Simulation summary

adsorbate-free NiAl(110), ordered monolayer of the alkyne C20H38 (R-C≡CH → RCC* + ½ H2, R = octadecyl), 2-molecule cell, 3.46 molecules/nm² | rev-vdW-DF2 (remark: not checked against measurements) | monolayer formation energy per molecule from the uncoated substrate and the vapor (negative values favorable): -2.60 eV | areal reaction energy ΔE/A (uncoated surface and gas as reference, ΔE < 0 favorable): -9.0 eV/nm² | work function Φ of the uncoated substrate: 4.91 eV
zinc-blende AlAs in F-43m, interstitial H next to interstitial H, charge 0, nearly D2d symmetry | HSE06 at r²SCAN's lattice | H-H bond distance at the defect in a 64-site cell with one k-point: 0.763 Å
adsorbate-free Ge(100) with tilted dimers in a p(2×2) arrangement, band of the skeletal bend at N bonded to two C, Ge and Hf (mixed with the skeletal bend at Ge bonded to three Ge and N; rock of CH3 bonded to C; the highest in wavenumber of 3 such; one mode per cell) at the reacting site after the step Hf(NEtMe)4 → Hf(NEtMe)3* + NEtMe*, 1.3 nm² supercell | r²SCAN+rVV10 (remark: not checked against measurements; the product may have lower forms) | IR intensity per cell with the field normal to the surface: 0.0 km/mol
gas-phase dissociative electron attachment e⁻ + CoCp(CO)(CNMe) → CoCp(CNMe)⁻ + CO, CNMe: methyl isocyanide | PBE0-D3(BJ)//ωB97X-D3(BJ) (remark: not checked against measurements; the double hybrid and the other functionals disagree) | thermochemical threshold at 0 K: 0.86 eV